First-principles data

r2SCAN+rVV10 gives WTeSe (P6₃mc) a mass density of 9.40 g cm⁻³, an energy above the convex hull of competing phases of 44 meV atom⁻¹ and a cohesive energy of 4.85 eV per atom. r²SCAN gives rock-salt TiN (Fm-3m) a mass density of 5.39 g cm⁻³ and a D(E_F) of 0.41 per eV per atom. As measured, it has a density of 5.43 g/cm³ (face-centred cubic).